| crystal | symmetry | system | experiment | method | remark | result |
|---|---|---|---|---|---|---|
| Y4Bi3Sb | Cmmm | - | - | r2SCAN+SOC | - | ΔHf -1.20 eV atom⁻¹ |
| CdHg2Zn2Se5 | I-4m2 | -1% biaxial strain in the (001) plane | - | Stillinger-Weber (force field) | - | average volume per atom 25.5 Å³/atom |
| Cd4TaNbN6 | C2 | - | - | HSE06 | without LO-TO splitting | ω_max(Γ) 790 1/cm |
| Sr2ZnO2Br2 | C2/m | +1% biaxial strain in the (100) plane | - | PBEsol | without LO-TO splitting | ω_max(Γ) 690 1/cm |
| V8Se3S | I4mm | - | - | vdW-DF3-opt1 | - | average volume per atom 15.2 Å³/atom |
| Sn2Ge3S2Se3 | R3m | - | - | HSE06 | doubtful: the gap is so narrow that the bands may be inverted | conduction-band effective mass 0.27 m_0 |
| Sc6YInO12 | R-3 | - | - | r2SCAN | without LO-TO splitting | ω_max(Γ) 662 1/cm |
| 3R-gallium(II) selenide | - | uniaxial strain ∥ [1-100]: +1% | unstrained GaSe (γ, R3m): highest zone-centre phonon = 307.4 cm⁻¹ (single crystal, 298 K, A1 mode, Raman scattering) | r2SCAN+D3(BJ) | without LO-TO splitting | ω_max(Γ) 309 1/cm |
| Fr2TlScCl6 | Fm-3m | - | - | PBEsol+SOC | - | conduction-band effective mass 1.15 m_0 |
| NdFeSi3 | Fmm2 | - | - | PBEsol | - | average volume per atom 15.7 Å³/atom |
| HfZrCo2Zn | Imm2 | +2.25% uniaxial strain along [010] | - | HSE06 | - | average volume per atom 15.5 Å³/atom |
| RuCu3Ni2 | P3m1 | - | - | r2SCAN | - | average volume per atom 11.7 Å³/atom |
| LaCo2Sn2B | P4/mmm | - | - | r2SCAN | - | ΔHf -0.26 eV atom⁻¹ |
| zinc silicon nitride (ZnSiN2) | I-42d | - | - | BEEF-vdW | - | theoretical minimum direct band gap 3.366 eV |
| VTiSiGe3 | C2 | - | - | r2SCAN | - | electrical resistivity at 300 K 19.9 μΩ·cm |
| LiTaN2 | R-3m | - | - | rSCAN | - | hole conductivity effective mass (directional harmonic mean) 0.793 m_0 |